Calculated properties

Formula & Symmetry & Functional & Remark & Energy relative to the Pna21 structure [meV/atom] \\
\hline
rhombohedral aluminum oxide (Al$_{2}$O$_{3}$) & R$\bar{3}$ & rigid-ion Morse (force field) & - & 95.23 \\
ZnGeN2 & P3m1 & PET-OMat-S+D3(BJ) (machine-learned potential) & - & 187.4 \\
rhombohedral magnesium silicon nitride (MgSiN$_{2}$) & R$\bar{3}$m & DFT (r2SCAN) & doubtful: it includes the strain energy of another functional's geometry & 290.8 \\
rhombohedral scandia (Sc$_{2}$O$_{3}$) & R$\bar{3}$ & MACE-MPA-0 (machine-learned potential) & - & 15.50 \\